Crystal  Case  Method  Bond order (Wiberg) of the Ga–P linkage to the departing fragment  Charge of the central Ga in Knizia's intrinsic atomic orbital scheme [e]  IAO partial charge of the leaving phosphorus atom [e]
GaP model cluster Ga(OH)2(H2O)-PH2 at the third transition state of its gallium–phosphorus bond cleavage by HF in aqueous medium  2 further explicit waters, etchant at 1 mol/L, a path on which the metal first binds the new group; at this point: Ga-P breaks  ωB97M-V/SMD//B3LYP-D4  0.23  1.34  0.13